First-principles data

| Compound | System | Functional | Remark | Result |
|---|---|---|---|---|
| free pair of neutral lithium and rhodium atoms | spin-polarized (unrestricted), lowest state found | scalar-relativistic r2SCAN | - | 2M_S at R = 0.8 Å 0.00; 2M_S at R = 0.9 Å 0.00; 2M_S at R = 1 Å 0.00; 2M_S at R = 1.1 Å 0.00; 2M_S at R = 1.2 Å 0.00; 2M_S at R = 1.3 Å 0.00 |
| an isolated pair of neutral C and Ta atoms | lowest electronic state found, spin-unrestricted | scalar-relativistic r2SCAN | - | 2M_S at R = 0.2 Å 1; 2M_S at R = 0.25 Å 1; 2M_S at R = 0.3 Å 1; 2M_S at R = 0.35 Å 1; 2M_S at R = 0.4 Å 1; 2M_S at R = 0.45 Å 1 |
| an isolated pair of neutral V and Te atoms | lowest electronic state found, spin-unrestricted | scalar-relativistic ωB97M-V | unlike r2SCAN's | 2M_S at R = 1.4 Å 3 |
| free pair of neutral beryllium and palladium atoms | spin-polarized (unrestricted), lowest state found | scalar-relativistic r2SCAN | - | 2M_S at R = 1.5 Å 0.00; 2M_S at R = 1.6 Å 0.00 |
| free pair of neutral antimony and osmium atoms | spin-polarized (unrestricted), lowest state found | scalar-relativistic r2SCAN | - | 2M_S at R = 0.4 Å 1; 2M_S at R = 0.6 Å 1; 2M_S at R = 0.7 Å 1; 2M_S at R = 0.8 Å 1; 2M_S at R = 0.9 Å 1; 2M_S at R = 1 Å 1 |
| free pair of neutral argon and zirconium atoms | spin-polarized (unrestricted), lowest state found | scalar-relativistic r2SCAN | - | 2M_S at R = 0.25 Å 2; 2M_S at R = 0.3 Å 2; 2M_S at R = 0.4 Å 0.00; 2M_S at R = 0.45 Å 0.00; 2M_S at R = 0.5 Å 0.00; 2M_S at R = 0.6 Å 2 |
| free pair of neutral nitrogen and xenon atoms | spin-polarized (unrestricted), lowest state found | scalar-relativistic r2SCAN | - | 2M_S at R = 1.1 Å 1; 2M_S at R = 1.2 Å 1; 2M_S at R = 1.3 Å 1; 2M_S at R = 1.4 Å 1; 2M_S at R = 1.5 Å 1; 2M_S at R = 1.6 Å 1 |
| an isolated pair of neutral Ca and Tl atoms | lowest electronic state found, spin-unrestricted | scalar-relativistic r2SCAN | - | 2M_S at R = 0.3 Å 1; 2M_S at R = 0.35 Å 1; 2M_S at R = 0.4 Å 1; 2M_S at R = 0.45 Å 1; 2M_S at R = 0.5 Å 3; 2M_S at R = 0.6 Å 5 |
| free pair of neutral molybdenum and rhodium atoms | spin-polarized (unrestricted), lowest state found | scalar-relativistic ωB97M-V | unlike r2SCAN's | 2M_S at R = 0.45 Å 3; 2M_S at R = 0.6 Å 3; 2M_S at R = 1.8 Å 1 |
| free pair of neutral aluminum and lanthanum atoms | spin-polarized (unrestricted), lowest state found | scalar-relativistic Hartree-Fock | unlike r2SCAN's | 2M_S at R = 0.25 Å 4; 2M_S at R = 0.6 Å 4; 2M_S at R = 2.2 Å 4 |
| an isolated pair of neutral N and Cr atoms | lowest electronic state found, spin-unrestricted | scalar-relativistic r2SCAN | - | 2M_S at R = 0.35 Å 1; 2M_S at R = 0.4 Å 1; 2M_S at R = 0.45 Å 1; 2M_S at R = 0.5 Å 1; 2M_S at R = 0.6 Å 3; 2M_S at R = 0.7 Å 3 |
| free pair of neutral rubidium and antimony atoms | spin-polarized (unrestricted), lowest state found | scalar-relativistic LDA | unlike r2SCAN's | 2M_S at R = 2.4 Å 0.00 |
| free pair of neutral niobium and technetium atoms | spin-polarized (unrestricted), lowest state found | scalar-relativistic CCSD(T) | unlike r2SCAN's | 2M_S at R = 0.45 Å 0.00; 2M_S at R = 0.5 Å 0.00; 2M_S at R = 0.6 Å 0.00; 2M_S at R = 0.7 Å 0.00 |
| free pair of neutral titanium and technetium atoms | spin-polarized (unrestricted), lowest state found | scalar-relativistic r2SCAN | - | 2M_S at R = 0.25 Å 1; 2M_S at R = 0.3 Å 1; 2M_S at R = 0.35 Å 3; 2M_S at R = 0.4 Å 3; 2M_S at R = 0.45 Å 1; 2M_S at R = 0.5 Å 1 |
| free pair of neutral bromine and silver atoms | spin-polarized (unrestricted), lowest state found | scalar-relativistic LDA | unlike r2SCAN's | 2M_S at R = 0.4 Å 2 |
| free pair of neutral titanium and indium atoms | spin-polarized (unrestricted), lowest state found | scalar-relativistic CCSD(T) | unlike r2SCAN's | 2M_S at R = 2.4 Å 3 |